First-principles data

amorphous In-Zn mixed oxide with a molar In-to-Zn ratio of 2:1, Zn atom (bonded to 4 O; 2.62 Å from the defect) at interstitial H (charge +1; as a hydroxyl; nearest metals In at 2.6 Å, Zn at 2.6 Å, In at 2.7 Å, In at 2.7 Å and In at 3.0 Å) / DFT (r2SCAN) (remark: such values missed their lab check; a learned potential made the glass; includes a lasting rearrangement of the glass) / ⁶⁷Zn NMR quadrupolar coupling parameter C_Q: 40.4 MHz / electric-field-gradient (EFG) asymmetry η: 0.41
Al3Hf (space group I4/mmm), free-standing 0.79 nm diameter [110] nanowire, D022 structure, 16 atoms per repeat, as Al12Hf4 / RPBE on rescaled r2SCAN geometries (remark: this method missed its lab check on elements' work functions; run without spin, though it may be magnetic) / work function Φ: 3.77 eV
GaN, nearest-neighbor F_N–Al_Ga pair, charge +1, spin 1/2, about Cs symmetry, nucleus: N with 4 Ga at 1.94 to 1.95 Å, 1.94 Å from the atom with the most spin, mean of 2 alike / DD-PBE0 on HSE06 geometries (remark: this charge is never the stable one) / a_iso(¹⁴N): 18.4 MHz / ¹⁴N anisotropic hyperfine constant b (A∥ = a + 2b): 2.28 MHz / net unpaired spin inside the atomic Voronoi polyhedron: 0.049 electrons
interstitial H near the pseudomorphic In0.5Ga0.5P/GaAs(001) interface, 5.3 Å into the In0.5Ga0.5P from interface 1, bonded to 1 P at charge +1, bonded to 1 Ga at charge -1 / TASK (remark: one site in one model; a metastable level in HSE06; its depth differs with its charge; the same calculation in HSE06 missed its lab check) / +1/0 CTL relative to the GaAs VBM: 1.24 eV / 0/-1 CTL relative to the GaAs VBM: 0.33 eV
HfO2 (space group Pca2_1), nearest-neighbor Al_Hf–Al_Hf pair, charge -1, spin 1/2, about C1 symmetry, nucleus: Hf with 7 O at 2.03 to 2.30 Å, 2.2 Å from the atom with the most spin / PBEsol on HSE06 geometries (remark: this charge is never the stable one; the electron may be partly the host's own) / net unpaired spin inside the atomic Voronoi polyhedron: -0.005 electrons
4H-SiC (space group P6_3mc), nearest-neighbor O_i–Ti_Si pair, in its lowest form at each charge / hybrid DFT (HSE06) (remark: a charge isn't stable at this strain; not checked against measurements) / ε(+1/0) − E_VBM at -2% biaxial (001) strain: -0.527 eV
amorphous In-Zn mixed oxide with a molar In-to-Zn ratio of 1:5, Zn atom (with a share of the trapped electrons; neighbours O at 1.97, 2.04 and 2.10 Å; nearest metal Zn at 2.58 Å; 1.64 Å from the defect) at an O vacancy with one H 2.2 Å away (charge -1; as H on metal; the missing O was bonded to 4 Zn; the metals nearest to the vacant site are Zn at 1.6 Å, Zn at 1.6 Å, Zn at 1.9 Å, Zn at 2.3 Å and Zn at 3.4 Å) / DFT (r2SCAN) (remark: such values missed their lab check; a learned potential made the glass; it may ionize in a larger cell; metals trap two of the electrons, and in HSE06 such forms are almost never as stable as charge +1) / ⁶⁷Zn NMR quadrupolar coupling parameter C_Q: -17.7 MHz / electric-field-gradient (EFG) asymmetry η: 0.43
GeSe2 with an amorphous structure, reaction Ge-Se + HCl → Ge-Cl + H-Se of one molecule with one Ge-Se bond, at one 2.35 Å bond picked as typical, with the attacked Ge bonded to 4 Se, and the leaving Se to 2 Ge at an angle of 107° to the bond / PBE0-D3(BJ) on r2SCAN+rVV10 geometries (remark: not checked against measurements; a learned potential made the glass) / E(pre-reaction complex) − E(empty glass) − E(free molecule): 0.26 eV
layered hexagonal GaN co-doped with 8.33 cat% Ca and 8.33 cat% Si, held flat, clamped to the wurtzite phase's (0001) plane at +2% biaxial strain, one quasi-random Ga40Ca4Si4N48 cell / r2SCAN+rVV10 (remark: not checked against measurements) / cell parameter a: 3.265 angstrom / lattice constant c: 4.809 angstrom
RP-type layered perovskite Ba4Hf3O10, (001) film at -2% biaxial strain, space group Cmce / r2SCAN+rVV10 (remark: not checked against measurements) / effective co-ordination number of hafnium: 6 / max. Hf displacement from ideal site: 0.02 angstrom / max. O displacement from ideal site: 0.18 angstrom
OH/H-terminated Ge(100)-(2×1) (one of each per dimer, all OH on one side of the row), etch step (*Ge)2(*GeH)Ge(OH) + HF(g) → (*Ge)(*GeH)GeF(OH) + *GeH (HF breaking the Ge-Ge back bond), at the Ge that starts bonded to O at 1.80, Ge at 2.44, Ge at 2.45 and Ge at 2.52 Å, whose 2.44 Å bond breaks, 1.28 nm² cell / RPBE//r2SCAN+rVV10 (remark: not checked against measurements) / reactant adsorption energy (negative if bound): -0.45 eV / energy of reaction (infinitely separated reactants to product): 0.37 eV
α-cristobalite SiO2(101) with 4.9 single silanols per nm², reaction O-AlMe(OiPr)* + N2H4 → O-Al(OiPr)(NHNH2)* + CH4 (co-reactant's ligand exchange; following O-H* + AlMe2(OiPr) → O-AlMe(OiPr)* + CH4; the grafted Al is bonded to one O and one OH of the surface), 1.63 nm² cell / r2SCAN+rVV10 / ΔZPE (adsorbed reactants → transition state): -0.15 eV / ZPE correction to the TS energy (relative to separated reactants): -0.05 eV / zero-point energy correction to the reaction energy (separated reactants to separated products): 0.00 eV
monoclinic ZrO2 (space group P21/c), Pt on Zr's site, charge +1, spin 1/2, about C1 symmetry, nucleus: O with 1 Pt at 2.00 Å and 3 Zr at 2.18 to 2.34 Å, 3.93 Å from the atom with the most spin / r2SCAN on HSE06 geometries / eQV_zz/h at the ¹⁷O nucleus: -5.76 MHz / net unpaired spin inside the atomic Voronoi polyhedron: 0.032 electrons
Si dangling bond backed by two C and one O near the interface of SiO2 on the (001) face of 3C-SiC, 0.8 Å into the 3C-SiC from interface 1, total charge +1, reaction: Si-H + H on an anion → bare Si + H2 / HSE06 + transition-state theory with a kT/h prefactor (remark: one path at one site in one model; a higher saddle may be missing; this method missed its lab check) / log10 of the ZPE-corrected forward rate constant in s⁻¹ at 125 °C: -1.8 / log10 of the ZPE-corrected forward rate constant in s⁻¹ at 400 °C: 4.5 / log10 kr (s⁻¹, ZPE-corrected, T = 125 °C): -1.5 / log10 kr (s⁻¹, ZPE-corrected, T = 400 °C): 4.6
diffusion of chlorine atoms along the Σ9 coincidence-site-lattice symmetric tilt boundary (114)[1-10] in fcc copper / RPBE (remark: the same calculation in r2SCAN missed its lab check) / energy penalty for substitutional occupancy by Cl relative to its most stable state there: 0.00 eV / substitutional chlorine–copper vacancy pair energy relative to the most stable chlorine state there: 0.21 eV / excess energy of interstitial or interstitialcy Cl over the most favorable Cl state there: 0.67 eV
the gas-phase dissociative electron attachment e⁻ + HfF4(PMe3) → HfF3(PMe3)⁻ (as loosely held pieces) + F / PBE0-D3(BJ)//ωB97X-D3(BJ) (remark: not checked against measurements) / minimum energy thermochemically required for the reaction at 0 K: 6.34 eV
otherwise H-passivated (110) surface of Si, band of the symmetric Sn-H stretch of SnH3 bonded to Si (one mode per cell) at the reacting site after the step SnH4(g) → SnH3* + H* (at two bonded surface atoms (bare Si and bare Si)), 1.3 nm² cell / r2SCAN+rVV10 (remark: the product may have lower forms) / ν̃_harm: 1891 cm-1 / Morse estimate of the anharmonic vibrational wave number: 1826 cm-1 / ω_harm (D in place of H): 1340 cm-1
Pt (space group Fm-3m), Br trapped at a vacancy, Br next to 12 Pt, including the vacancy's formation, Br taken from Br2 gas / PBEsol on rescaled r2SCAN geometries (remark: not checked against measurements; run without spin, though r2SCAN would give the crystal moments) / solution energy E_sol excluding zero-point energy: 2.55 eV / energy of solution corrected for zero-point vibrations using r2SCAN frequencies: 2.56 eV
amorphous Ga-Zn oxide (Ga:Zn = 2:1), Ga atom (with a share of the trapped electrons; neighbours O at 1.84, 1.85 and 1.95 Å; nearest metal Ga at 2.43 Å; 1.62 Å from the defect) at an O vacancy (charge 0; the missing O was bonded to 2 Ga and 2 Zn; nearest metals Ga at 1.6 Å, Ga at 1.8 Å, Zn at 2.5 Å, Zn at 2.6 Å and Zn at 2.8 Å) / DFT (r2SCAN) (remark: a learned potential made the glass) / Δns in the atomic sphere relative to the same atom without the defect: 0.07
reaction Rh(C2H4)2(Cp)* → Rh(C2H4)2* + (Cp)* on Rh(211) precovered with 7.3 CO per nm², 1.78 nm² cell / harmonic transition-state theory on optB88-vdW//rev-vdW-DF2 (remark: the same calculation in rev-vdW-DF2 missed its lab check on clean surfaces' barriers; only an estimate, as no saddle converged; may be too fast, as any rise to the separated fragments isn't counted) / decadic logarithm of the reactive sticking coefficient at 300 °C in the absence of blocking by the layer: 0.0
hydroxylated hexagonal La2O3(0001) surface at a coverage of 10.0 OH nm⁻², C atom (in C2H3O2; bonded to 2 O and C) of the adsorbed product of the step OH* + AcOH → OAc* + H2O, coverage 0.83 per nm² / r2SCAN ΔSCF on r2SCAN+rVV10 geometries (remark: not checked against measurements; one of several forms of this termination; the surface is metastable, as it has a lower form; the product may have lower forms) / C 1s BE shift due to initial-state effects (ref. C bound to 2 O and C in AcOH vapour): -0.79 eV
isolated Au adatom on hydroxylated α-Al2O3(0001) with 15.3 bridging OH per nm² / HSE06+D3(BJ)//r2SCAN+rVV10 (remark: the same calculation in r2SCAN+rVV10 missed its lab check on metal adatoms) / adsorption energy referenced to the isolated gas-phase atom (negative if bound): -0.782 eV
gas-phase metathesis VCl4 + Al(N(CH3)2)3 → V(N(CH3)2)Cl3 + Al(N(CH3)2)2Cl / PW6B95-D3(BJ)//ωB97X-D3(BJ) (remark: not checked against measurements) / heat of reaction ΔH at 298 K: -95.3 kJ/mol
amorphous indium gallium zinc oxide with an atomic ratio of In:Ga:Zn = 1:3:6, O atom (bonded to 2 Ga and 1 Zn at 1.86 to 1.90 Å), defect-free, quenched sample 5 / LAK on r2SCAN geometries (remark: such values missed their lab check; a learned potential made the glass) / ¹⁷O quadrupole coupling constant (C_Q): 4.55 MHz
reactant complex of the gas-phase abstraction Ru(cod)(CO)3 + CH3 → Ru(cyclo[CH2CH2CHCHCH2CHCHCH])(CO)3 + CH4, doublet; cod: 1,5-cyclooctadiene / r2SCAN-D4//ωB97X-D3(BJ) (remark: not checked against measurements) / enthalpy minus the summed enthalpies of the isolated reactants, all at 298 K: -3.9 kJ/mol
unpassivated clean GaSb(110) surface, reaction As(CH3)3(g) → As(CH3)2* + CH3* (dissociative adsorption; As(CH3)2 goes to the Sb atom and CH3 to the Ga atom) at two bonded surface atoms (bare Ga and bare Sb), 1.58 nm² cell / r2SCAN+rVV10 (remark: one fragment hasn't reached its own site; other bonds change too) / change in the product's energy relative to the separated reactants on including ZPE: -0.01 eV
Ir (space group Fm-3m), freestanding 3.95-nm-thick (110)-oriented thin film, 29 atomic layers, 300 K, current along [1-10], by projection on atomic spheres / DFT (r2SCAN) (remark: a lower magnetic state may have been missed) / ballistic conductance projected onto layer 1 from the top, normalized to the total: 5.0 % / ballistic conductance projected onto layer 2 from the top, normalized to the total: 4.0 % / ballistic conductance projected onto layer 3 from the top, normalized to the total: 2.9 % / ballistic conductance projected onto layer 4 from the top, normalized to the total: 3.2 % / ballistic conductance projected onto layer 5 from the top, normalized to the total: 3.1 % / ballistic conductance projected onto layer 6 from the top, normalized to the total: 3.0 %
quartz-type GeO2, nearest-neighbor Y_Ge–F_O pair, charge -1, spin 1/2, about C1 symmetry, nucleus: O with 2 Ge at 1.73 to 1.78 Å, 1.78 Å from the atom with the most spin / hybrid DFT (HSE06) (remark: this charge is never the stable one) / spin-up minus spin-down p occupation in the atom's PAW sphere: 0.037 electrons
cleavage of the Si-N bond in SiF3-N(SiH3)2 (a Si3N4 model cluster) by aqueous F⁻, 6 further explicit waters, etchant at 1 mol/L, associative path / ωB97M-V/C-PCM//B3LYP-D4 (remark: this method missed its lab check; ωB97M-V's Si-N barriers are far below those from measured etch rates) / ΔG‡(25 °C, largest rise from reactants or any earlier minimum): 44.6 kJ/mol / log10(k_Eyring/s⁻¹) per bond at 25 °C with 1 mol/L etchant: 5.0
clean (110)-oriented GaAs surface, C atom (bonded to F and 2 C; one of 2 alike) of intact adsorbed hexafluorobutadiene, coverage 0.74 per nm² / HSE06 ΔSCF on r2SCAN+rVV10 geometries (remark: not checked against measurements; less sure, as electrons probably drifted into a level that the hole pulls down) / carbon 1s core-level binding-energy shift relative to carbon bonded to 2 carbon and F in gaseous C4F6: -2.35 eV
reaction [Mn(C3H2O4)(H2O)4] + C3H2O4²⁻ ⇌ [Mn(C3H2O4)2(H2O)2]²⁻ + 2 H2O in aqueous solution, ligand, in any protonation state: malonate / r2SCAN-D4/SMD//B3LYP-D4 with 12 explicit outer waters (remark: the same calculation in ωB97M-V/SMD missed its lab check; the method's mean absolute error on like measurements is 2.9 log units) / log10 of the association constant at 25 °C: 1.6
HfCp(NMe2)3 adsorbed on bare CoSi2(111), ending in a Si-Co-Si trilayer, coverage 0.91 per nm², intact / r2SCAN+rVV10 (remark: partly dissociated, with a bond stretched by over 18%) / shortest interfacial Hf-Si bond, adsorbate Hf to substrate Si: 3.26 angstrom / shortest interfacial Hf-Co bond, adsorbate Hf to substrate Co: 3.20 angstrom / maximum adsorption-induced Hf–C bond length change: 1.791 angstrom / maximum adsorption-induced Hf–N bond length change: 0.235 angstrom / largest adsorption-induced change in C-C bond length: 0.048 angstrom